r²SCAN gives Ta₂O₅ (No. 63) an avg. Bader charge (Ta) of 3.00 e and an avg. Bader charge (O) of -1.20 e.

r²SCAN gives Hf₂BTe (No. 166) an avg. Bader charge (Hf) of 1.68 e, an avg. Bader charge (B) of -2.22 e and an avg. Bader charge (Te) of -1.14 e.

r²SCAN predicts that ZrIr₂Zn (No. 123) has an avg. Bader charge (Zr) of 1.80 e, an avg. Bader charge (Ir) of -1.10 e and an avg. Bader charge (Zn) of 0.40 e.

r²SCAN gives Au₅ZnSn (No. 123) an avg. Bader charge (Au) of -0.28 e, an avg. Bader charge (Zn) of 0.64 e and an avg. Bader charge (Sn) of 0.79 e.

r²SCAN gives LaSbP₂ (No. 8) an avg. Bader charge (La) of 1.71 e, an avg. Bader charge (Sb) of 0.48 e and an avg. Bader charge (P) of -1.10 e.

r²SCAN predicts that Bi₆TaO₁₂ (No. 148) has an avg. Bader charge (Bi) of 1.99 e, an avg. Bader charge (Ta) of 3.01 e and an avg. Bader charge (O) of -1.24 e.

r²SCAN predicts that Nb₃Mn (No. 71) has an avg. Bader charge (Nb) of 0.13 e and an avg. Bader charge (Mn) of -0.40 e.

r²SCAN gives NiPd₄In₅ (No. 123) an avg. Bader charge (Ni) of -0.34 e, an avg. Bader charge (Pd) of -0.62 e and an avg. Bader charge (In) of 0.56 e.

r²SCAN predicts that Ni₄In₃Ga₂ (No. 12) has an avg. Bader charge (Ni) of -0.44 e, an avg. Bader charge (In) of 0.46 e and an avg. Bader charge (Ga) of 0.20 e.

r²SCAN predicts that CaNi₄B (No. 191) has an avg. Bader charge (Ca) of 1.34 e, an avg. Bader charge (Ni) of -0.27 e and an avg. Bader charge (B) of -0.28 e.

r2SCAN+rVV10 predicts that GdSbTe₃ (No. 160) has an avg. Bader charge (Gd) of 1.69 e, an avg. Bader charge (Sb) of 0.63 e and an avg. Bader charge (Te) of -0.77 e.

r²SCAN gives KCoZrS3 (P21/m) an avg. Bader charge (K) of 0.84 e, an avg. Bader charge (Co) of 0.56 e, an avg. Bader charge (Zr) of 2.11 e and an avg. Bader charge (S) of -1.17 e.

r²SCAN predicts that ScZrRuCu (No. 99) has an avg. Bader charge (Sc) of 1.51 e, an avg. Bader charge (Zr) of 1.47 e, an avg. Bader charge (Ru) of -1.71 e and an avg. Bader charge (Cu) of -1.27 e.

r²SCAN gives Y₂RhGa₂ (No. 12) an avg. Bader charge (Y) of 1.63 e, an avg. Bader charge (Rh) of -1.44 e and an avg. Bader charge (Ga) of -0.91 e.

r²SCAN predicts that Hf₂AlC (No. 166) has an avg. Bader charge (Hf) of 1.59 e, an avg. Bader charge (Al) of -0.94 e and an avg. Bader charge (C) of -2.23 e.

r2SCAN+rVV10 predicts that C₆H₁₀AuCl (No. 76) has an avg. Bader charge (Au) of 0.32 e, an avg. Bader charge (C) of -0.03 e, an avg. Bader charge (H) of 0.04 e and an avg. Bader charge (Cl) of -0.53 e.